Relaxed structures from a DFT study of the etch step (*N)2SiF2 + HF(g) + NH3(g) → (*N)SiF3 + *NH + NH3(g) (HF breaking the Si-N back bond, with NH3 as the proton's relay; once the site has reacted with 1 HF; the site also has a dative bond to *NH2) on β-Si3N4(0001) with 6.0 NH2 and 6.0 NH per nm²

They can include metastable forms and reference structures, such as a clean host or a free molecule. Learned potentials proposed many of the starting structures, and made any amorphous part.

A slab (F3H48N69Si45), relaxed in r2SCAN+rVV10 with the first 60 atoms held:
165
Lattice="13.1581 0 0 -6.5791 11.3953 0 0 0 25" pbc="T T F"
H 10.907 0.976 6
H 6.859 1.361 6
H 1.971 1.461 6
H 4.328 4.775 6
H 0.28 5.159 6
H 8.55 5.26 6
H -2.251 8.573 6
H 6.859 8.958 6
H 1.971 9.058 6
H 4.546 1.866 6.36
H -0.657 2.727 6.36
H 9.269 3.005 6.359
H -2.033 5.664 6.36
H 5.922 6.525 6.36
H 2.689 6.803 6.359
H 4.546 9.463 6.36
H -0.657 10.323 6.36
H -3.89 10.602 6.359
N 8.772 0 7.197
Si 10.487 0.212 7.197
Si 7.731 1.379 7.197
Si 1.52 2.207 7.197
N -0.203 2.392 7.197
N 4.609 2.426 7.197
N 8.752 2.779 7.197
N 2.193 3.798 7.197
Si 3.908 4.011 7.197
Si 1.152 5.177 7.197
Si 8.099 6.006 7.197
N -1.97 6.225 7.197
N 6.376 6.191 7.197
N 2.173 6.577 7.197
N -4.386 7.597 7.197
Si -2.672 7.809 7.197
Si 7.731 8.975 7.197
Si 1.52 9.804 7.197
N -0.203 9.989 7.197
N 4.609 10.023 7.197
N -4.406 10.375 7.197
N 4.386 0 8.649
N 10.985 1.02 8.649
N 1.97 1.372 8.649
N 6.783 1.406 8.649
Si 5.059 1.591 8.649
Si -1.152 2.42 8.649
Si 9.251 3.586 8.649
N -2.193 3.799 8.649
N 4.406 4.818 8.649
N 0.203 5.205 8.649
N 8.549 5.171 8.649
Si -1.52 5.389 8.649
Si 5.427 6.218 8.649
Si 2.672 7.384 8.649
N 4.386 7.597 8.649
N -2.173 8.617 8.649
N 1.97 8.969 8.649
N 6.782 9.003 8.649
Si 5.059 9.188 8.649
Si -1.152 10.017 8.649
Si -3.908 11.183 8.649
Si 10.488 0.186 10.092
Si 7.744 1.38 10.095
Si 1.52 2.19 10.143
N -0.209 2.395 10.08
N 4.628 2.42 10.096
N 8.763 2.784 10.092
N 2.198 3.788 10.124
Si 3.914 4 10.098
Si 1.168 5.169 10.088
Si 8.089 6.012 10.104
N -1.947 6.222 10.092
N 6.363 6.19 10.09
N 2.168 6.587 10.095
N -4.381 7.602 10.118
Si -2.663 7.808 10.108
Si 7.743 8.992 10.103
Si 1.494 9.8 10.101
N -0.228 9.992 10.102
N 4.621 10.006 10.098
N -4.402 10.405 10.112
N 2.195 11.384 10.118
N 10.989 0.991 11.55
Si -1.203 2.407 11.47
Si 9.242 3.611 11.543
N 4.379 4.834 11.537
Si -1.506 5.384 11.538
Si 5.417 6.212 11.547
Si 2.668 7.404 11.548
N 6.793 8.98 11.548
N 1.915 1.4 11.633
N 6.819 1.396 11.552
Si 5.102 1.603 11.556
N -2.191 3.799 11.591
N 0.221 5.155 11.559
N 8.537 5.179 11.554
N 4.381 7.599 11.646
N -2.168 8.596 11.569
N 1.936 8.964 11.556
Si 5.084 9.178 11.56
Si -1.183 10.016 11.568
Si -3.933 11.228 11.591
N 4.381 0.025 11.666
N -0.209 2.365 12.93
N 4.726 2.552 12.927
N 8.795 2.709 12.92
N -1.986 6.237 12.926
N 6.408 6.185 12.931
N 2.173 6.53 12.944
N 4.566 10.035 12.947
N -4.468 10.31 12.933
Si 10.468 0.203 13.016
Si 7.747 1.367 13.016
Si 3.934 4.052 13.014
Si 1.208 5.14 12.963
Si 8.101 5.989 13.046
Si -2.678 7.803 13.042
Si 7.72 8.919 13.02
Si 1.526 9.8 13.016
N -0.169 10.022 12.952
N 2.217 3.784 13.188
N 8.782 7.568 13.151
N 2.19 11.383 13.15
Si 1.619 2.16 13.271
H -0.614 1.551 13.473
H -0.613 3.076 13.564
H 2.95 6.469 13.605
H 6.061 6.837 13.633
H 4.139 9.392 13.614
H -0.486 10.728 13.616
H 4.456 1.928 13.677
H 9.37 2.952 13.72
H -2.195 5.584 13.681
H -3.984 10.576 13.779
F 2.783 1.21 13.972
N 11.16 0.969 14.396
N 4.291 4.966 14.432
N 6.735 8.808 14.429
N 2.111 8.99 14.426
N 6.792 1.313 14.457
N 8.4 5.186 14.532
N 0.217 5.282 14.486
H -0.175 6.223 14.539
N -2.166 8.514 14.514
H -1.307 9.042 14.536
H 7.943 4.286 14.606
H -0.658 4.626 14.618
H 1.821 8.04 14.599
H 10.995 1.923 14.713
H 6.214 2.112 14.673
F -1.859 3.869 14.687
H 5.247 5.176 14.674
H 6.108 9.564 14.653
F 0.998 2.176 14.876
H 9.343 5.083 14.888
H 11.453 0.378 15.158
H 3.723 4.748 15.238
H 7.189 8.428 15.247
H -2.854 8.865 15.158
H 7.315 1.02 15.271
H 0.837 5.108 15.305
H 2.08 9.544 15.271
H 1.639 3.33 16.291
N 1.651 4.217 16.795
H 2.509 4.262 17.333
H 0.895 4.17 17.47

A slab (F3H48N69Si45), relaxed in r2SCAN+rVV10 with the first 60 atoms held:
165
Lattice="13.1581 0 0 -6.5791 11.3953 0 0 0 25" pbc="T T F"
H 10.907 0.976 6
H 6.859 1.361 6
H 1.971 1.461 6
H 4.328 4.775 6
H 0.28 5.159 6
H 8.55 5.26 6
H -2.251 8.573 6
H 6.859 8.958 6
H 1.971 9.058 6
H 4.546 1.866 6.36
H -0.657 2.727 6.36
H 9.269 3.005 6.359
H -2.033 5.664 6.36
H 5.922 6.525 6.36
H 2.689 6.803 6.359
H 4.546 9.463 6.36
H -0.657 10.323 6.36
H -3.89 10.602 6.359
N 8.772 0 7.197
Si 10.487 0.212 7.197
Si 7.731 1.379 7.197
Si 1.52 2.207 7.197
N -0.203 2.392 7.197
N 4.609 2.426 7.197
N 8.752 2.779 7.197
N 2.193 3.798 7.197
Si 3.908 4.011 7.197
Si 1.152 5.177 7.197
Si 8.099 6.006 7.197
N -1.97 6.225 7.197
N 6.376 6.191 7.197
N 2.173 6.577 7.197
N -4.386 7.597 7.197
Si -2.672 7.809 7.197
Si 7.731 8.975 7.197
Si 1.52 9.804 7.197
N -0.203 9.989 7.197
N 4.609 10.023 7.197
N -4.406 10.375 7.197
N 4.386 0 8.649
N 10.985 1.02 8.649
N 1.97 1.372 8.649
N 6.783 1.406 8.649
Si 5.059 1.591 8.649
Si -1.152 2.42 8.649
Si 9.251 3.586 8.649
N -2.193 3.799 8.649
N 4.406 4.818 8.649
N 0.203 5.205 8.649
N 8.549 5.171 8.649
Si -1.52 5.389 8.649
Si 5.427 6.218 8.649
Si 2.672 7.384 8.649
N 4.386 7.597 8.649
N -2.173 8.617 8.649
N 1.97 8.969 8.649
N 6.782 9.003 8.649
Si 5.059 9.188 8.649
Si -1.152 10.017 8.649
Si -3.908 11.183 8.649
Si 10.486 0.189 10.09
Si 7.74 1.373 10.091
Si 1.519 2.193 10.143
N -0.209 2.398 10.08
N 4.622 2.421 10.093
N 8.764 2.777 10.091
N 2.199 3.791 10.128
Si 3.915 4.004 10.1
Si 1.167 5.172 10.091
Si 8.093 6.009 10.106
N -1.948 6.225 10.091
N 6.365 6.187 10.097
N 2.175 6.586 10.095
N -4.383 7.6 10.121
Si -2.665 7.809 10.107
Si 7.741 8.992 10.102
Si 1.493 9.799 10.1
N -0.229 9.988 10.101
N 4.622 10.009 10.097
N -4.405 10.405 10.112
N 2.195 11.381 10.111
N 10.979 1.004 11.544
N 6.8 1.356 11.532
Si 5.094 1.597 11.548
Si -1.205 2.416 11.47
Si 9.245 3.592 11.548
N 4.387 4.835 11.542
Si -1.506 5.39 11.54
Si 2.678 7.404 11.545
N 6.79 8.987 11.549
N 1.906 1.401 11.634
N -2.19 3.807 11.585
N 0.222 5.165 11.564
N 8.55 5.176 11.561
Si 5.427 6.212 11.562
N -2.176 8.603 11.566
N 1.94 8.961 11.551
Si 5.081 9.189 11.562
Si -1.186 10.019 11.565
Si -3.939 11.231 11.59
N 4.371 0.023 11.663
N 4.391 7.603 11.656
N -0.217 2.387 12.936
N 4.726 2.55 12.918
N 8.777 2.701 12.918
N -1.989 6.25 12.923
N 2.189 6.531 12.938
N 4.565 10.056 12.948
N -4.472 10.322 12.938
Si 10.45 0.224 13.012
Si 7.732 1.365 12.996
Si 3.928 4.045 13.012
Si 1.211 5.149 12.969
Si 8.122 5.994 13.032
N 6.423 6.195 12.96
Si -2.679 7.814 13.041
Si 7.718 8.934 13.014
Si 1.522 9.799 13.008
N -0.174 10.015 12.951
N 8.777 7.585 13.146
N 2.176 11.383 13.129
N 2.213 3.782 13.186
Si 1.611 2.16 13.272
H -0.663 1.609 13.507
H -0.587 3.132 13.544
H 2.965 6.466 13.599
H 6.096 6.904 13.618
H 4.122 9.416 13.608
H -0.486 10.724 13.614
H 4.473 1.927 13.674
H 8.726 3.326 13.729
H -2.132 5.618 13.709
H -3.995 10.602 13.782
F 2.785 1.218 13.971
N 11.127 1.017 14.383
N 6.783 1.326 14.445
N 4.283 4.961 14.43
N 8.506 5.063 14.442
N 6.723 8.824 14.426
N 2.116 8.995 14.419
N 0.253 5.311 14.499
N -2.165 8.516 14.518
H -1.297 9.03 14.526
H 5.238 5.196 14.647
H -0.109 6.263 14.563
H 1.842 8.039 14.585
H 6.072 9.577 14.591
H 10.845 1.947 14.682
H 6.239 2.15 14.655
H -0.676 4.665 14.671
F -1.816 4.019 14.778
H 9.452 4.972 14.8
F 0.991 2.16 14.876
H -2.85 8.924 15.133
H 11.441 0.457 15.16
H 7.335 1.058 15.249
H 3.722 4.754 15.243
H 7.848 5.14 15.203
H 0.888 5.128 15.298
H 7.223 8.574 15.268
H 2.068 9.545 15.265
H 1.671 3.308 16.271
N 1.732 4.182 16.795
H 2.579 4.153 17.35
H 0.962 4.168 17.454
